monoclinic Mg2Ge2PBi3 in C2, under +4.5% shear between [001] and [010]
functional: M11
remark: doubtful
calculated band gap Eg: 3.77 eV

rhombohedral Hf2WGa3 in R-3m
functional: DFT-HSE06
calculated band gap Eg: 0.00 eV

orthorhombic BaCdGa3 in F222
functional: WC
calculated band gap Eg: 0.00 eV

PbSnS2 in R-3m, +1.5% biaxial strain in the (0001) plane, other dimensions held
functional: DFT (LDA)
calculated band gap Eg: 0.00 eV
measured: unstrained PbSnS2 (Pnma): optical gap 1.05 eV

tetragonal MoCuAl4 in P4/mmm
functional: DFT-HSE06
calculated band gap Eg: 0.00 eV

triclinic KSnS3 in P-1, ε_biax = -3% in the (001) plane
functional: DFT-HSE06
calculated band gap Eg: 2.38 eV

Cs3RbNa2As2 in P3m1
functional: B3PW91
calculated band gap Eg: 1.22 eV

monoclinic LiCuIn2TeSe3 in Cm
functional: GW (G₀W₀@HSE06)
calculated band gap Eg: 1.26 eV

orthorhombic magnesium orthostannate (Mg2SnO4) in Pbam
functional: r²SCAN+D3(BJ)
calculated band gap Eg: 3.83 eV

Ba2MgSb2 in Cmc21
functional: DFT-PBEsol
calculated band gap Eg: 0.64 eV

SrYGa in P4/nmm
functional: HISS+SOC
calculated band gap Eg: 0.00 eV

PtN2 in Pa-3, +1.5% uniaxial strain along [001]
functional: DFT-HSE06
calculated band gap Eg: 2.28 eV

monoclinic barium selenite (BaSeO3) in P2_1/m
functional: DD-r²SCANH
calculated band gap Eg: 6.61 eV

trigonal CsScCdI6 in P312
functional: DFT-HSE06
calculated band gap Eg: 3.17 eV

monoclinic BaIn2TeSe3 in C2, ε_biax = -2% in the (100) plane
functional: LAK
calculated band gap Eg: 2.26 eV

orthorhombic Ti3Ru4Pt in Pmmm
functional: DFT-HSE06
calculated band gap Eg: 0.00 eV